Computed values

monoclinic PtPdTe4 (space group #14), neutral Pd-site vacancy (VPd), 24-atom cell
functional: r2SCAN+rVV10
average nearest-neighbor outward relaxation at the defect site: -0.014 Å
maximum displacement of a host atom from its unrelaxed position: 0.071 Å

Ga5P2AsSb2 (space group Cm), neutral P vacancy (site 1 of 2), 30-atom cell
functional: GGA-PBEsol
average nearest-neighbor outward relaxation at the defect site: -0.214 Å
maximum displacement of a host atom from its unrelaxed position: 0.977 Å

Zr2CO (space group R-3m), neutral Zr vacancy, 28-atom cell
functional: GGA-PBEsol
average nearest-neighbor outward relaxation at the defect site: 0.114 Å
maximum displacement of a host atom from its unrelaxed position: 0.154 Å

A15 Ti3Au, neutral Ti on the Au site (TiAu), 32-atom cell
functional: r²SCAN
average nearest-neighbor outward relaxation at the defect site: 0.003 Å
maximum displacement of a host atom from its unrelaxed position: 0.040 Å

wurtzite AlAs (space group P63mc), neutral Al vacancy, 36-atom cell
functional: GGA-PBEsol
average nearest-neighbor outward relaxation at the defect site: -0.174 Å
maximum displacement of a host atom from its unrelaxed position: 0.327 Å

orthorhombic HfTiO4 (space group #26), neutral Ti on the Hf site (TiHf), 24-atom cell
functional: r²SCAN
average nearest-neighbor outward relaxation at the defect site: -0.101 Å
maximum displacement of a host atom from its unrelaxed position: 0.304 Å

monoclinic GeSi3O8 (space group #12), neutral O-site vacancy (VO) (site 1 of 3), 36-atom cell
functional: GGA-PBE
average nearest-neighbor outward relaxation at the defect site: -0.037 Å
maximum displacement of a host atom from its unrelaxed position: 0.267 Å

trigonal Sn2S3Te (space group #156), neutral Te on the Sn site (TeSn) (next to 3 S and 3 Te), 24-atom cell
functional: r2SCAN+D3(BJ)
average nearest-neighbor outward relaxation at the defect site: 0.075 Å
maximum displacement of a host atom from its unrelaxed position: 0.080 Å

CuAu-ordered InGaSb2 (space group P-4m2), neutral Sb-on-Ga antisite, 32-atom cell
functional: GGA-PBEsol
average nearest-neighbor outward relaxation at the defect site: 0.251 Å
maximum displacement of a host atom from its unrelaxed position: 0.254 Å

monoclinic Ge4S2SeTe (space group #6), neutral S-site vacancy (VS) (site 1 of 2), 32-atom cell
functional: rVV10
average nearest-neighbor outward relaxation at the defect site: -0.371 Å
maximum displacement of a host atom from its unrelaxed position: 0.417 Å

orthorhombic Ga4PAs2Sb (space group #25), neutral As on the Sb site (AsSb), 32-atom cell
functional: GGA-PBEsol
average nearest-neighbor outward relaxation at the defect site: -0.124 Å
maximum displacement of a host atom from its unrelaxed position: 0.127 Å

In4Te2SeS (space group P3m1), neutral In vacancy (site 1 of 4), 32-atom cell
functional: PBE+D3(BJ)
average nearest-neighbor outward relaxation at the defect site: 0.249 Å
maximum displacement of a host atom from its unrelaxed position: 1.240 Å

tetragonal Sc2PBr3 (space group #123), neutral Sc-site vacancy (VSc), 24-atom cell
functional: GGA-PBE
average nearest-neighbor outward relaxation at the defect site: 0.069 Å
maximum displacement of a host atom from its unrelaxed position: 0.143 Å

tetragonal MgZn4O5 (space group #82), neutral Zn-site vacancy (VZn), 30-atom cell
functional: GGA-PBEsol
average nearest-neighbor outward relaxation at the defect site: 0.208 Å
maximum displacement of a host atom from its unrelaxed position: 0.221 Å

rhombohedral AgInTe2 (space group #160), neutral Te-site vacancy (VTe) (next to 1 Ag and 3 In), 28-atom cell
functional: GGA-PBE
average nearest-neighbor outward relaxation at the defect site: -0.268 Å
maximum displacement of a host atom from its unrelaxed position: 0.528 Å

cubic NaBiF6 (space group #225), neutral Na-site vacancy (VNa), 32-atom cell
functional: r²SCAN
average nearest-neighbor outward relaxation at the defect site: 0.007 Å
maximum displacement of a host atom from its unrelaxed position: 0.009 Å

Ta2VC3 (space group P-3m1), neutral V vacancy, 24-atom cell
functional: GGA-PBE
average nearest-neighbor outward relaxation at the defect site: 0.042 Å
maximum displacement of a host atom from its unrelaxed position: 0.095 Å

trigonal Ba3N (space group #162), neutral N-site vacancy (VN), 24-atom cell
functional: r²SCAN
average nearest-neighbor outward relaxation at the defect site: 0.240 Å
maximum displacement of a host atom from its unrelaxed position: 0.250 Å

Sc2InN3 (space group P-3m1), neutral In-on-Sc antisite, 24-atom cell
functional: GGA-PBE
average nearest-neighbor outward relaxation at the defect site: 0.052 Å
maximum displacement of a host atom from its unrelaxed position: 0.069 Å

tetragonal MgCdZn2Te4 (space group #115), neutral Mg-site vacancy (VMg), 32-atom cell
functional: GGA-PBE
average nearest-neighbor outward relaxation at the defect site: -0.158 Å
maximum displacement of a host atom from its unrelaxed position: 0.158 Å

trigonal Ge3C (space group #156), neutral Ge on the C site (GeC) (site 1 of 2), 32-atom cell
functional: GGA-PBE
average nearest-neighbor outward relaxation at the defect site: 0.260 Å
maximum displacement of a host atom from its unrelaxed position: 0.460 Å

monoclinic MgZnO2 (space group #12), neutral O-site vacancy (VO) (next to 3 Mg and 1 Zn), 32-atom cell
functional: LDA
average nearest-neighbor outward relaxation at the defect site: -0.046 Å
maximum displacement of a host atom from its unrelaxed position: 0.280 Å

orthorhombic tridymite (SiO2) (space group C2221), neutral O vacancy (site 2 of 3), 36-atom cell
functional: GGA-PBEsol
average nearest-neighbor outward relaxation at the defect site: -0.469 Å
maximum displacement of a host atom from its unrelaxed position: 0.957 Å

monoclinic In6P4SbAs (space group #6), neutral Sb on the In site (SbIn) (site 1 of 6), 24-atom cell
functional: GGA-PBEsol
average nearest-neighbor outward relaxation at the defect site: 0.090 Å
maximum displacement of a host atom from its unrelaxed position: 0.120 Å